Crystal & Space group & System & Functional & Remark & Result \\
\hline
WVSiGe3 & Amm2, #38 & - & MS-B86bl & - & DOS near EF (about ±0.2 eV) 0.355 states/eV per atom \\
MnRh2Ga & Fm-3m, #225 & uniaxial strain ∥ [001]: -1.5% & BEEF-vdW & - & DOS near EF (about ±0.2 eV) 0.681 states/eV per atom; mean Fermi speed 2.352 10⁵ m/s; spin polarization ratio near the Fermi energy 74.98 %; max. atomic spin moment ms 3.548 μ_B; elastic strain energy 1.686 meV/atom; uniaxial stress (tension positive) -2.531 GPa \\
HfTi2Al4 & I4/mmm & - & r2SCAN+rVV10 & - & DOS near EF (about ±0.2 eV) 0.662 states/eV per atom \\
Gd4P3Sb & Cmmm, #65 & - & DFT-r2SCAN & - & DOS near EF (about ±0.2 eV) 0.077 states/eV per atom; spin polarization ratio near the Fermi energy 55.17 %; shear modulus (VRH average) 52.79 GPa; modulus of elasticity (Hill average) 129.3 GPa; max. atomic spin moment ms 7.042 μ_B; Poisson's ratio from the Hill-averaged bulk and shear moduli 0.224 \\
ZrPtNi4 & F-43m & at 7.5 GPa & DFT-HSE06 & - & DOS near EF (about ±0.2 eV) 0.557 states/eV per atom \\
TaCuSi2 & P4/nmm, #129 & with the lattice vectors of HfCuSi2 & DFT-r2SCAN & - & DOS near EF (about ±0.2 eV) 0.224 states/eV per atom \\
Ti3Ir2NiAl3 & P-62m, #189 & +3% (0001) biaxial strain & r2SCAN+rVV10 & - & DOS near EF (about ±0.2 eV) 0.367 states/eV per atom; elastic strain energy 27.49 meV/atom; ⟨σ∥⟩ (tension positive) 9.563 GPa \\
RhPt4Al5 & P4/mmm, #123 & with the lattice vectors of RhNi4Al5 & DFT-PBEsol & - & DOS near EF (about ±0.2 eV) 0.377 states/eV per atom \\
Ni3Zn & Pm-3m, #221 & with the lattice vectors of Ni3Al & PBEsol+SOC & - & DOS near EF (about ±0.2 eV) 1.096 states/eV per atom; max. atomic spin moment ms 0.419 μ_B; largest magnitude of the atomic orbital moment μL 0.038 μ_B \\
rhombohedral elemental antimony & R-3m, #166 & +2.25% shear, axes [1-100] and [0001] & optB88-vdW & - & DOS near EF (about ±0.2 eV) 0.064 states/eV per atom; elastic strain energy 1.400 meV/atom; shear stress 0.634 GPa \\
Au2Cu3AgIn2 & C222 & - & vdW-DF2 & doubtful & DOS near EF (about ±0.2 eV) 0.335 states/eV per atom \\
Mg2Y3Ag & P4/mmm, #123 & - & vdW-DF2 & - & DOS near EF (about ±0.2 eV) 1.105 states/eV per atom \\